Computed values

crystal & symmetry & system & theory & result \\
\hline
Ba2IrO4 & #139 & [100], [001] shear strain component = +2.4% & r2SCAN & N(E) within ~0.2 eV of E_F 0.505 states/eV per atom; total energy per atom referenced to zero strain 1.197 meV/atom; shear stress 1.043 GPa \\
B2 PdCu & Pm-3m & -0.5% biaxial strain in the (111) plane & SCAN & N(E) within ~0.2 eV of E_F 0.891 states/eV per atom; average v_F 3.305 10⁵ m/s; total energy per atom referenced to zero strain 1.129 meV/atom; average in-plane normal stress (+ tensile, − compressive) -1.902 GPa \\
Pt2Mo-type VNi2 & #71 & - & vdW-DF3-opt1 & N(E) within ~0.2 eV of E_F 0.847 states/eV per atom; average v_F 3.562 10⁵ m/s \\
TaRhCu2 & #139 & - & vdW-DF & N(E) within ~0.2 eV of E_F 0.657 states/eV per atom; average v_F 3.466 10⁵ m/s \\